Computed values

HSE06 on r2SCAN geometries run on amorphous In-Zn-O with In:Zn = 1:5, O atom (of those within 4 Å) whose 1s level changes most at an O vacancy holding two H (charge 0) (remark: such values missed their lab check; a learned potential made the glass) finished: mean absolute ¹⁷O NQCC (C_Q) of 6 oxygen sites = 3.89 MHz, ¹⁷O C_Q magnitude (min of 6 sites) = 2.41 MHz, upper end of the range of ¹⁷O C_Q magnitudes across 6 sites = 5.01 MHz, 1σ scatter of absolute ¹⁷O C_Q values over 6 sites = 1.14 MHz
r2SCAN meta-GGA run on low-density a-InGaZnO4 (ρ = 5.53 g/cm³), O atom (of those within 4 Å) whose 1s level changes most at an O vacancy holding one H (charge -1; with two electrons trapped on metals) (remark: such values missed their lab check; a learned potential made the glass; some sites may ionize in a larger cell; some sites aren't minima in HSE06; some sites include a lasting rearrangement of the glass; most sites are probably less stable than at charge +1) finished: mean absolute ¹⁷O NQCC (C_Q) of 29 oxygen sites = 4.01 MHz, ¹⁷O C_Q magnitude (min of 29 sites) = 1.73 MHz, upper end of the range of ¹⁷O C_Q magnitudes across 29 sites = 6.05 MHz, 1σ scatter of absolute ¹⁷O C_Q values over 29 sites = 1.41 MHz, unsigned ¹⁷O QCC (C_Q), avg. of the 3 O(2 In, 2 Zn) sites = 2.55 MHz
HSE06 on r2SCAN geometries run on amorphous In-Ga-Zn-O (In:Ga:Zn = 1:4:1), O atom (of those within 4 Å) whose 1s level changes most at an O vacancy (charge +2) (remark: such values missed their lab check; a learned potential made the glass; most sites include a lasting rearrangement of the glass) finished: unsigned ¹⁷O QCC (C_Q), avg. of the 3 O(1 Ga, 2 Zn) sites = 4.45 MHz, unsigned ¹⁷O QCC (C_Q), avg. of the 3 O(2 In, 2 Ga) sites = 2.84 MHz, unsigned ¹⁷O QCC (C_Q), avg. of the 5 O(1 In, 2 Ga) sites = 5.29 MHz, average absolute quadrupolar coupling constant C_Q of O-17, 3 sites bonded to 1 In, 1 Ga and 1 Zn = 5.73 MHz
LAK on r2SCAN geometries run on amorphous In-Ga-Zn-O (In:Ga:Zn = 5:1:3), O atom (of those within 4 Å) whose 1s level changes most at an O vacancy holding one H (charge -1; with two electrons trapped on metals) (remark: such values missed their lab check; a learned potential made the glass; most sites may ionize in a larger cell; most sites are probably less stable than at charge +1) finished: mean absolute ¹⁷O NQCC (C_Q) of 18 oxygen sites = 3.35 MHz, ¹⁷O C_Q magnitude (min of 18 sites) = 1.63 MHz, upper end of the range of ¹⁷O C_Q magnitudes across 18 sites = 6.01 MHz, 1σ scatter of absolute ¹⁷O C_Q values over 18 sites = 1.18 MHz, unsigned ¹⁷O QCC (C_Q), avg. of the 4 O(2 In, 2 Zn) sites = 2.81 MHz, average absolute quadrupolar coupling constant C_Q of O-17, 3 sites bonded to 1 In, 1 Ga and 1 Zn = 4.65 MHz